Calculated properties

Calculations on a (110)-oriented tetragonal CoPtNi2Al4 surface (space group P4mm, No. 99) (10.2 Å film) with PET-OMat-S (machine-learned potential) yield a surface energy of 1.54 J/m².
Calculations on a (11-20)-oriented rhombohedral CoNiCu2 surface (space group R-3m, No. 166) (7.4 Å film) with HISS (remark: doubtful: the cells may be in different spin or electronic states, so their differences needn't come from the stated change) yield a work function of 4.25 eV.
With rVV10, we obtain for orthorhombic ZrTiN (space group Pmmn, No. 59) a density of states within about 0.4 eV of the Fermi level of 0.713 states/eV per atom.
Calculations on BeZnTe2 (space group Cm) with evGW0@r2SCAN yield a calculated band gap of 2.71 eV.
With r²SCAN, we obtain for a (010)-oriented monoclinic PbCdOCl2 surface (space group P2_1/c, No. 14) (12.0 Å film) a surface energy of 0.22 J/m².
Calculations on Pb substituting for Ti (next to 3 C) in Ti4Ga2CN (space group P-3m1) (1 in 16) with PBEsol yield a substitution energy of 5.33 eV.
With r²SCAN, we obtain for the (010) surface of Sc2InN3 (space group Pmmn) (9.1 Å film) a calculated band gap of 1.45 eV.
With rev-vdW-DF2, we obtain for the (110) surface of LiNbIrAl (space group F-43m) (10.8 Å film) (remark: doubtful: it includes the strain energy of another functional's geometry) a surface energy of 2.37 J/m².
With PBEsol+DMFT, we obtain for tetragonal Hf5Fe4Al (space group P4/mmm, No. 123) a largest lasting moment of a d shell in the paramagnet of 0.487 μB and a largest instantaneous moment of a d shell of 1.720 μB.
Calculations on the point defect W_Ta in tetragonal La2TaIr3Si4 (space group P-4m2, No. 115) (1 in 4) with HSE06 yield a density of states within about 0.4 eV of the Fermi level of 0.475 states/eV per atom.
Calculations on orthorhombic V2Ni3PtSi6 (space group Fmm2, No. 42) with r²SCAN yield a mean distance from Pt to its 8 nearest neighbours of 2.478 Å.
Calculations on tetragonal YMoO4 (space group I4_1/amd, No. 141) with LDA yield a net magnetic moment of 0.14 μB per atom.